First-principles data

Formula & Symmetry & Theory & Bi$_2$Se$_3$–Sb$_2$Se$_3$ mixing energy (R$\bar{3}$m endmembers as reference) [meV/atom] \\
\hline
BiSbSe$_3$ & P2/m & SCAN+rVV10 & 1.086 \\